Simulation summary

## C₃₀H₂₂F₁₀N₂O₄ (space group P1̄)
r2SCAN+rVV10 shifted to the HSE06 gap results
onset of direct absorption at 1 per μm: 3.56 eV
theoretical onset above band gap: 0.01 eV
onset of direct absorption at 10 per μm: 3.57 eV
direct absorption at 589 nm: 0.00 per μm
efficiency of an ideal solar cell 0.5 μm thick by direct absorption: 1.0 %

## SbO₅As (space group P2₁2₁2₁)
r2SCAN shifted to the HSE06 gap results
onset of direct absorption at 1 per μm: 4.59 eV
theoretical onset above band gap: 0.62 eV
onset of direct absorption at 10 per μm: 5.51 eV
direct absorption at 589 nm: 0.00 per μm
efficiency of an ideal solar cell 0.5 μm thick by direct absorption: 0.0 %

## U₃RaK₄O₁₂ (space group R3̄m)
r2SCAN shifted to the HSE06 gap results
onset of direct absorption at 1 per μm: 4.29 eV
theoretical onset above band gap: 0.28 eV
onset of direct absorption at 10 per μm: 4.46 eV
direct absorption at 589 nm: 0.00 per μm
efficiency of an ideal solar cell 0.5 μm thick by direct absorption: 0.0 %

## Mg3FeO4 (space group P-1)
r2SCAN+U shifted to the HSE06 gap results
onset of direct absorption at 1 per μm: 3.81 eV
theoretical onset above band gap: 0.48 eV
onset of direct absorption at 10 per μm: 3.86 eV
direct absorption at 589 nm: 0.00 per μm
efficiency of an ideal solar cell 0.5 μm thick by direct absorption: 0.3 %

## SrBi2O3(TeO3) (space group R3)
r2SCAN shifted to the HSE06 gap results
onset of direct absorption at 1 per μm: 4.06 eV
theoretical onset above band gap: 0.34 eV
onset of direct absorption at 10 per μm: 4.07 eV
direct absorption at 589 nm: 0.00 per μm
efficiency of an ideal solar cell 0.5 μm thick by direct absorption: 0.0 %

## CaCoSi2O6 (space group C2/c)
r2SCAN+U shifted to the HSE06 gap results
onset of direct absorption at 1 per μm: 4.91 eV
theoretical onset above band gap: 0.17 eV
onset of direct absorption at 10 per μm: 7.29 eV
direct absorption at 589 nm: 0.00 per μm
efficiency of an ideal solar cell 0.5 μm thick by direct absorption: 0.0 %

## CdBaGeS₄ (space group Fdd2)
r2SCAN+rVV10 shifted to the HSE06 gap results
onset of direct absorption at 1 per μm: 4.00 eV
theoretical onset above band gap: 0.22 eV
onset of direct absorption at 10 per μm: 4.24 eV
direct absorption at 589 nm: 0.00 per μm
efficiency of an ideal solar cell 0.5 μm thick by direct absorption: 0.1 %

## CrMgCaNaSi₄O₁₂ (space group C2)
r2SCAN+U shifted to the HSE06 gap results
onset of direct absorption at 1 per μm: 5.32 eV
theoretical onset above band gap: 0.19 eV
onset of direct absorption at 10 per μm: 7.06 eV
direct absorption at 589 nm: 0.00 per μm
efficiency of an ideal solar cell 0.5 μm thick by direct absorption: 0.0 %

## UPO₄Cl (space group Cmcm)
r2SCAN+U shifted to the HSE06 gap results
onset of direct absorption at 1 per μm: 3.14 eV
theoretical onset above band gap: 0.04 eV
onset of direct absorption at 10 per μm: 4.80 eV
direct absorption at 589 nm: 0.00 per μm
efficiency of an ideal solar cell 0.5 μm thick by direct absorption: 2.8 %

## CoTi4(PO4)6 (space group R-3)
r2SCAN+U shifted to the HSE06 gap results
onset of direct absorption at 1 per μm: 4.52 eV
theoretical onset above band gap: 0.19 eV
onset of direct absorption at 10 per μm: 4.71 eV
direct absorption at 589 nm: 0.00 per μm
efficiency of an ideal solar cell 0.5 μm thick by direct absorption: 0.0 %

## K₂H₂S (space group I4/mmm)
r2SCAN shifted to the HSE06 gap results
onset of direct absorption at 1 per μm: 4.82 eV
theoretical onset above band gap: 0.27 eV
onset of direct absorption at 10 per μm: 4.90 eV
direct absorption at 589 nm: 0.00 per μm
efficiency of an ideal solar cell 0.5 μm thick by direct absorption: 0.0 %

## Pb₂Cs₃F₇ (space group I4/mmm)
r2SCAN shifted to the HSE06 gap results
onset of direct absorption at 1 per μm: 4.23 eV
theoretical onset above band gap: 0.01 eV
onset of direct absorption at 10 per μm: 5.16 eV
direct absorption at 589 nm: 0.00 per μm
efficiency of an ideal solar cell 0.5 μm thick by direct absorption: 0.0 %

## Cr₄O₉P₂ (space group P2₁/c)
r2SCAN+U shifted to the HSE06 gap results
onset of direct absorption at 1 per μm: 3.52 eV
theoretical onset above band gap: 0.04 eV
onset of direct absorption at 10 per μm: 3.80 eV
direct absorption at 589 nm: 0.00 per μm
efficiency of an ideal solar cell 0.5 μm thick by direct absorption: 1.2 %

## C₁₄H₁₂CdN₈S₂ (space group C2/c)
r2SCAN+rVV10 shifted to the HSE06 gap results
onset of direct absorption at 1 per μm: 4.69 eV
theoretical onset above band gap: 0.06 eV
onset of direct absorption at 10 per μm: 5.37 eV
direct absorption at 589 nm: 0.00 per μm
efficiency of an ideal solar cell 0.5 μm thick by direct absorption: 0.0 %

## Li4VO4F (space group Cc)
r2SCAN shifted to the HSE06 gap results
onset of direct absorption at 1 per μm: 5.82 eV
theoretical onset above band gap: 0.08 eV
onset of direct absorption at 10 per μm: 5.85 eV
direct absorption at 589 nm: 0.00 per μm
efficiency of an ideal solar cell 0.5 μm thick by direct absorption: 0.0 %

## Sr3O2I2 (space group C2/m)
r2SCAN+rVV10 shifted to the HSE06 gap results
onset of direct absorption at 1 per μm: 4.23 eV
theoretical onset above band gap: 0.12 eV
onset of direct absorption at 10 per μm: 5.48 eV
direct absorption at 589 nm: 0.00 per μm
efficiency of an ideal solar cell 0.5 μm thick by direct absorption: 0.0 %

## Y₂Te₅O₁₃ (space group P1̄)
r2SCAN+rVV10 shifted to the HSE06 gap results
onset of direct absorption at 1 per μm: 4.29 eV
theoretical onset above band gap: 0.09 eV
onset of direct absorption at 10 per μm: 4.49 eV
direct absorption at 589 nm: 0.00 per μm
efficiency of an ideal solar cell 0.5 μm thick by direct absorption: 0.0 %

## TcCs₂F₆ (space group P3̄m1)
r2SCAN shifted to the HSE06 gap results
onset of direct absorption at 1 per μm: 4.54 eV
theoretical onset above band gap: 0.05 eV
onset of direct absorption at 10 per μm: 7.47 eV
direct absorption at 589 nm: 0.00 per μm
efficiency of an ideal solar cell 0.5 μm thick by direct absorption: 0.0 %

## TlLaCr2O8 (space group P4/nnc)
r2SCAN shifted to the HSE06 gap results
onset of direct absorption at 1 per μm: 3.84 eV
theoretical onset above band gap: 0.09 eV
onset of direct absorption at 10 per μm: 3.99 eV
direct absorption at 589 nm: 0.00 per μm
efficiency of an ideal solar cell 0.5 μm thick by direct absorption: 0.2 %

## BaCa3Se4 (space group P63/mmc)
r2SCAN+rVV10 shifted to the HSE06 gap results
onset of direct absorption at 1 per μm: 3.53 eV
theoretical onset above band gap: 0.84 eV
onset of direct absorption at 10 per μm: 3.62 eV
direct absorption at 589 nm: 0.00 per μm
efficiency of an ideal solar cell 0.5 μm thick by direct absorption: 0.8 %

## NdPmO2Se (space group P3m1)
r2SCAN shifted to the HSE06 gap results
remark: 4f levels left out
onset of direct absorption at 1 per μm: 4.08 eV
theoretical onset above band gap: 0.95 eV
onset of direct absorption at 10 per μm: 4.60 eV
direct absorption at 589 nm: 0.00 per μm
efficiency of an ideal solar cell 0.5 μm thick by direct absorption: 0.0 %

## GeO₂ (space group C2)
r2SCAN shifted to the HSE06 gap results
onset of direct absorption at 1 per μm: 5.74 eV
theoretical onset above band gap: 0.36 eV
onset of direct absorption at 10 per μm: 6.34 eV
direct absorption at 589 nm: 0.00 per μm
efficiency of an ideal solar cell 0.5 μm thick by direct absorption: 0.0 %

## Zr₂O₉As₂ (space group C2/m)
r2SCAN shifted to the HSE06 gap results
onset of direct absorption at 1 per μm: 6.58 eV
theoretical onset above band gap: 0.22 eV
onset of direct absorption at 10 per μm: 6.72 eV
direct absorption at 589 nm: 0.00 per μm
efficiency of an ideal solar cell 0.5 μm thick by direct absorption: 0.0 %

## CsCdRhF6 (space group Imma)
r2SCAN shifted to the HSE06 gap results
onset of direct absorption at 1 per μm: 3.58 eV
theoretical onset above band gap: 0.22 eV
onset of direct absorption at 10 per μm: 3.89 eV
direct absorption at 589 nm: 0.00 per μm
efficiency of an ideal solar cell 0.5 μm thick by direct absorption: 0.9 %